HSE06-D3//r2SCAN+rVV10 predicts that CH4 adsorbed on α-cristobalite SiO2(101) with 4.9 single silanols per nm² (coverage 0.61 per nm², intact) (remark: the same calculation in r2SCAN+rVV10 missed its lab check) has an adsorption energy, defined as E(adsorbate/surface) − E(surface) − E(free adsorbate) of -0.18 eV.